* MgSiAsP (space group Cc): DFT (r2SCAN) net magnetic moment 0.00 μB/atom
* indium aluminum telluride (InAl₃Te₄) (space group Cm, No. 8): HSEsol net magnetic moment 0.00 μB/atom
* delafossite CuTaN2 (space group R-3m): DFT (r2SCAN) net magnetic moment 0.00 μB/atom
* protactinium silicide (Pa₃Si) (space group Pm3̄m, No. 221): DFT (r2SCAN) net magnetic moment 0.00 μB/atom
* inverse trirutile Cr2WO6 (space group P42/mnm): r2SCANh net magnetic moment 0.00 μB/atom
* hafnium zirconium oxide (Hf₂ZrO) (space group P6₃/mmc, No. 194): DFT (r2SCAN) net magnetic moment 0.00 μB/atom
* SrPd₂Zn₃ intermetallic (space group P6/mmm, No. 191): r2SCAN+rVV10 net magnetic moment 0.00 μB/atom
* Li2PbSiS4 (space group I-42m): DFT (r2SCAN) net magnetic moment 0.00 μB/atom
* aluminum germanide (AlGe) (space group P6₃/mmc, No. 194): DFT (r2SCAN) net magnetic moment 0.00 μB/atom
* magnesium titanium nitride (MgTiN₂) (space group P2/c, No. 13): DFT (r2SCAN) net magnetic moment 0.00 μB/atom
* lithium aluminum telluride (LiAlTe₂) (space group I4̄2d, No. 122): HSEsol net magnetic moment 0.00 μB/atom
* Mg2ZrO4 (space group P4122): r2SCANh net magnetic moment 0.00 μB/atom
* ZrSnSe4 (space group Imm2): r2SCAN+rVV10 net magnetic moment 0.00 μB/atom
* spinel Fe₂ZnO₄ (space group Fd3̄m, No. 227): DFT (r2SCAN) net magnetic moment 0.00 μB/atom
* Cs₃TaO₈ (space group I4̄2m, No. 121): DFT (r2SCAN) net magnetic moment 0.00 μB/atom
* K2ThS3 (space group C2/m): DFT (r2SCAN) net magnetic moment 0.00 μB/atom
* BaN₆ (space group P2₁/m, No. 11): hybrid DFT (HSE06) net magnetic moment 0.00 μB/atom
* SrCaPb intermetallic (space group Pnma, No. 62): hybrid DFT (HSE06) net magnetic moment 0.00 μB/atom
* scandium gallium oxide (Sc₄Ga₂O) (space group Fd3̄m, No. 227): DFT (r2SCAN) net magnetic moment 0.25 μB/atom
* Li2SbF5 (space group Cm): optB86b-vdW net magnetic moment 0.00 μB/atom
* Nb₂CuAl₃ intermetallic (space group R3̄m, No. 166): DFT (r2SCAN) net magnetic moment 0.00 μB/atom
* Ge₅Te₆ (space group P3̄1c, No. 163): DFT (r2SCAN) net magnetic moment 0.00 μB/atom
* lithium lead holmium selenide (LiPbHoSe₃) (space group Pnma, No. 62): r2SCAN+rVV10 (remark: 4f moments left out) net magnetic moment 0.00 μB/atom
* gold tin selenide (AuSn₅Se₄) (space group I4/mmm, No. 139): r2SCAN+rVV10 net magnetic moment 0.00 μB/atom
* AgCuCdSiS4 (space group I-4): DFT (r2SCAN) net magnetic moment 0.00 μB/atom
* PbSc2Se4 (space group Pnma): hybrid DFT (HSE06) net magnetic moment 0.00 μB/atom
* Ag2Au8In (space group C2/m): DFT (r2SCAN) net magnetic moment 0.00 μB/atom
* Y₅Ru₂ intermetallic (space group C2/c, No. 15): DFT (r2SCAN) net magnetic moment 0.00 μB/atom
* strontium cobalt fluoride (SrCoF₅) (space group P2₁/c, No. 14): r2SCAN+U net magnetic moment 0.00 μB/atom
* silver indium sulfide (AgInS₂) (space group Pna2₁, No. 33): DFT (r2SCAN) net magnetic moment 0.00 μB/atom
* scandium cobalt telluride (Sc₄CoTe) (space group Pnma, No. 62): r2SCAN+rVV10 (remark: the magnetic order is undecided) net magnetic moment 0.00 μB/atom
* VNaRb₂OF₅ (space group I4mm, No. 107): r2SCAN+U (remark: the magnetic order is undecided) net magnetic moment 0.10 μB/atom